Compound	Space group	Case	measured	Functional	Remark	Result
W	Pm-3n	-0.5% uniaxial strain along [110]	-	GFN1-xTB (tight binding)	-	lowest optical phonon at the zone centre (negative if imaginary) 44.55 cm⁻¹
ZnGaAsS	R3m	(0001) biaxial strain, ε_∥ = +2.25%, ε_⊥ = 0	-	mTASK	-	calculated band gap 2.15 eV
HfTe	P63mc	-	-	optB88-vdW	-	calculated band gap 0.00 eV
Sr2YS3	P-3m1	-	-	PBEsol	-	lowest optical phonon at the zone centre (negative if imaginary) 102.7 cm⁻¹; resistivity from phonons at 300 K (in the basal plane) 25.18 μΩ cm; resistivity from phonons at 300 K (along c) 108.1 μΩ cm; electron-phonon coupling constant λ 0.252; electrons' mean free path at 300 K 9.021 nm
ScZrTi2P2	I4mm	-	-	MACE-MPA-0 (machine-learned potential)	-	elastic constant C44 82.13 GPa; Poisson's ratio (Hill average) 0.263; longitudinal speed of sound in a polycrystal 7.087 km/s; transverse speed of sound in a polycrystal 4.019 km/s; elastic Debye temperature 522.8 K
Li2TeS3	Cc	-	-	r2SCAN	doubtful: it relaxed to a cell whose proportions differ from the given one's by over 8%	mean electron effective mass 0.56 electron masses
Mo3WO12	P4	-	-	r²SCAN+rVV10	-	volume 13.3 Å³ per atom
Sr3Al2SnGe	Imm2	-	-	SevenNet-l3i5 (machine-learned potential)	without LO-TO splitting	highest zone-center phonon frequency 325 cm⁻¹
cotunnite-type calcium fluoride	-	-	CaF2 (fluorite, Fm-3m): static permittivity 6.79 (at radio frequencies)	r2SCAN	-	static dielectric constant 10.6
Fr3HBr2	P-3m1	-	-	PBEsol	-	static dielectric constant 7.5
Ba2CaCl6	P-62m	-	-	LDA	-	hole mass (harmonic mean over directions) 1.153 m_e
B3AlP2Sb2	P3m1	-	-	HSE06	-	calculated smallest direct gap 0.975 eV; hole mass (harmonic mean over directions) 0.305 m_e; shear modulus (Hill average) 85.45 GPa; Young's modulus (Hill average) 204.1 GPa; elastic constant C11 233.0 GPa; elastic constant C12 52.54 GPa